DFT results

Within r2SCAN, a (100)-oriented surface of orthorhombic NbTaHf₂Ge₂ in Immm, #71 (5.7 Å thick layer) is found to have a nearest-neighbor distance averaged over all atoms of 2.722 angstrom, a distance between the top and bottom atomic planes of the slab of 3.908 angstrom and a shortest interatomic distance of 2.673 angstrom.
Within r2SCAN, a (100)-oriented surface of monoclinic Pd₈MnV₂ in C2/m, #12 (13.2 Å thick layer) is found to have a nearest-neighbor distance averaged over all atoms of 2.626 angstrom, a distance between the top and bottom atomic planes of the slab of 12.16 angstrom and a shortest interatomic distance of 2.536 angstrom.
Within HSE06, the (010) surface of Al2AsSb in Pmc21 (14.4 Å film) is found to have a nearest-neighbor distance averaged over all atoms of 2.516 angstrom, a distance between the top and bottom atomic planes of the slab of 12.58 angstrom and a shortest interatomic distance of 2.484 angstrom.
A (001)-oriented surface of orthorhombic PtNbSi in Pnma, #62 (7.4 Å thick layer) was studied in r2SCAN, where its nearest-neighbor distance averaged over all atoms equals 2.492 angstrom, its distance between the top and bottom atomic planes of the slab equals 5.859 angstrom and its shortest interatomic distance equals 2.388 angstrom.
Within r2SCAN, a (110)-oriented surface of tetragonal MoW₂Ge₂Si₄ in I4mm, #107 (6.9 Å thick layer) is found to have a nearest-neighbor distance averaged over all atoms of 2.531 angstrom, a distance between the top and bottom atomic planes of the slab of 5.016 angstrom and a shortest interatomic distance of 2.440 angstrom.
A (11-20)-oriented surface of rhombohedral PtCo₄Rh₂ in R3m, #160 (6.5 Å thick layer) was studied in PBEsol, where its nearest-neighbor distance averaged over all atoms equals 2.405 angstrom, its distance between the top and bottom atomic planes of the slab equals 5.393 angstrom and its shortest interatomic distance equals 2.310 angstrom.
A (110) slab of ZrTe (~10 Å thick, outermost Te replaced by Se) was studied in PBEsol, where its nearest-neighbor distance averaged over all atoms equals 2.790 angstrom, its vertical distance between the top and bottom atoms equals 9.467 angstrom and its minimum distance d_min from a substitution site to any atom in the rest of the slab equals 2.663 angstrom.
A (10-11)-oriented surface of hexagonal SnMn in P6/mmm, #191 (10.6 Å thick layer) was studied in r2SCAN, where its nearest-neighbor distance averaged over all atoms equals 2.697 angstrom, its distance between the top and bottom atomic planes of the slab equals 10.66 angstrom and its shortest interatomic distance equals 2.664 angstrom.